Simulation summary

* Rh7B3 [P63mc]: r2SCAN K_0 258 GPa
* tetragonal LaIrGa2Ge [I4mm, no. 107]: r2SCAN net magnetization 0.00 μ_B/atom
* orthorhombic Pr3PtP2 [Cmcm, no. 63]: r2SCAN enthalpy of formation -1.56 eV atom⁻¹
* tetragonal dilithium tungstate (Li2WO4) [I-42d, no. 122]: PBE0 net magnetization 0.00 μ_B/atom
* monoclinic bismuth cobaltate (BiCoO3) [P2_1/m, no. 11]: r²SCAN+U crystallographic density D_x 8.46 g/cm^3, energy relative to the most stable decomposition products 21 meV/atom
* cubic Ru2GaGe [Fm-3m, no. 225]: r2SCAN enthalpy of formation -0.30 eV atom⁻¹
* hexagonal Th5Sn4 [P6_3/mcm, no. 193]: PBE crystallographic density D_x 10.10 g/cm^3, energy relative to the most stable decomposition products -47 meV/atom, atomisation energy per atom 5.49 eV atom⁻¹, total DOS at the Fermi energy 0.81 per eV per atom
* Ga3InAs3Sb subjected to a strain of +1.7%: VASP (HSE06, coarse mesh) log10(direct Auger coefficient C_n) -26.88 cm⁶/s, log₁₀ C_p (direct Auger) -26.73 cm⁶/s, height of the lowest side valley (X or L) 0.475 eV
* orthorhombic TlAl3P2S2 [Amm2, no. 38]: HSE06 calculated energy gap 1.88 eV
* monoclinic Sr4Ca2Se3Cl6 [C2/m, no. 12]: r²SCAN+rVV10 crystallographic density D_x 3.47 g/cm^3, energy relative to the most stable decomposition products 53 meV/atom, atomisation energy per atom 4.53 eV atom⁻¹
* tetragonal CaNd4S5F4 [P4/nmm, no. 129]: r2SCAN volume per atom 18.8 Å3/atom
* orthorhombic SmSCl [Pmmn, no. 59], (001) facet: vdW-DF-cx surface energy σ 0.13 J m-2
* orthorhombic Th2Ni2B3C2 [Cmcm, no. 63]: r2SCAN crystallographic density D_x 9.43 g/cm^3, energy relative to the most stable decomposition products 29 meV/atom, atomisation energy per atom 6.63 eV atom⁻¹, total DOS at the Fermi energy 0.34 per eV per atom
* Ra2Pd3Tl [Cm]: r2SCAN enthalpy of formation -0.45 eV atom⁻¹
* monoclinic Cu3TaTeSe2S [Cm, no. 8]: HSE06 calculated energy gap 2.15 eV
* monoclinic sodium biselenate (NaHSeO4) [P2_1/c, no. 14]: r2SCAN energy of the self-trapped hole level above the valence band maximum 3.16 eV, self-trapped hole (STH) binding energy 1.20 eV
* orthorhombic Y3ThP4 [Cmmm, no. 65], (100) facet: r2SCAN ΔE‡_diss(H2*, r²SCAN) 1.34 eV, dissociative adsorption barrier of gas-phase H2 (r2SCAN) 1.21 eV, H2 dissociated-state energy with the fragments next to each other (r2SCAN meta-GGA) 1.01 eV, E_TS(H2 dissociation, r²SCAN) 1.21 eV, r2SCAN E_ads(H2, molecular) -0.13 eV
* tetragonal NdPtSi [I4_1md, no. 109], (112) facet: RPBE ΔE_N (RPBE) -0.93 eV
* orthorhombic Ca2TiS4 [Cmm2, no. 35]: r2SCAN volume per atom 24.2 Å3/atom
* Ti2CBi2 [R-3m]: LDA enthalpy of formation -0.54 eV atom⁻¹
* Al2Ga34N36 doped with arsenic: HSE06 multiphonon capture (equal parabolas, linear coupling) plus radiative capture log₁₀ C_p -7.01 cm³/s
* Ge: the Ge(001) surface with 3 O and 1 P added, structure 87425c: our DFT code (PBEsol) energy relative to the initial configuration -4.54 eV
* Fe Σ5(310) with two B: spin-polarised PBE GB segregation energy -2.70 eV per solute, embrittling potency of the solute -1.12 eV per solute, segregation energy of the most weakly bound solute -2.68 eV, GB excess volume 0.520 angstrom
* Br–Si–Si–OH dimers: r²SCAN ΔSCF with a full core hole O 1s core-level shift -0.21 eV, ΔE_B(Si 2p) of the left atom 0.66 eV